Calculated properties

* rhombohedral Sc-Rh-In-Ga compound Sc$_{4}$RhInGa$_{2}$ (11$\bar{2}$0) [R$\bar{3}$m], 4.7-Å-thick slab: optPBE-vdW work function φ 3.62 eV
* Sc6FeSe2 [P-62m], (10-10) surface, 12.7 Å film: HSE06 work function φ 3.01 eV
* tetragonal Ti-Ga compound Ti$_{2}$Ga$_{3}$ (110) [P4/m], 8.8-Å-thick slab: r²SCAN+SOC work function φ 3.73 eV
* MgHfCuZn [F-43m], (110) surface, 6.7 Å film: PBEsol work function φ 4.33 eV
* tetragonal Hf-Cu-Zn compound Hf$_{4}$CuZn$_{3}$ (110) [P4/mmm], 11.4-Å-thick slab: PBEsol work function φ 4.29 eV
* tetragonal Ba-Ga compound BaGa$_{4}$ (100) [I4/mmm], 13.6-Å-thick slab: r2SCAN work function φ 3.53 eV
* cubic Rh$_{6}$Al$_{2}$B (rhodium aluminum boride) [Fm$\bar{3}$m], (111)-oriented surface, 4.5-Å-thick slab: r²SCAN+SOC work function φ 4.92 eV
* La-Ag-Al compound La$_{6}$Ag$_{5}$Al, thin (010)-oriented layer, around 8 Å thick, {110} surface in the parent cubic setting: r2SCAN work function φ 3.02 eV
* NiAgCu2In2 [P3m1], (11-20) surface, 8.8 Å film: HSE06 work function φ 4.37 eV
* tetragonal HfTiGe (hafnium titanium germanide) [I4/mmm], (001)-oriented surface, 14.7-Å-thick slab: optPBE-vdW work function φ 3.56 eV
* L12 TiAl$_{3}$ (111), 6.8-Å-thick slab: PBEsol work function φ 4.59 eV
* ZrTiTe3 [P21/m], (100) surface, 13.5 Å film: r²SCAN+SOC work function φ 4.98 eV
* monoclinic V-Mo compound V$_{5}$Mo (010) [C2/m], 8.5-Å-thick slab: HSE06 work function φ 4.87 eV
* hexagonal W$_{2}$Fe$_{3}$P (tungsten iron phosphide) [P6$_{3}$/mmc], (10$\bar{1}$0)-oriented surface, 12.3-Å-thick slab: r2SCAN work function φ 4.72 eV
* YSc2Cu [Cmcm], (110) surface, 12.7 Å film: HSE06 work function φ 3.36 eV
* tetragonal Ce-Pd-Cd compound Ce$_{2}$Pd$_{2}$Cd (100) [P4/mbm], 3.8-Å-thick slab: PBEsol+SOC work function φ 2.79 eV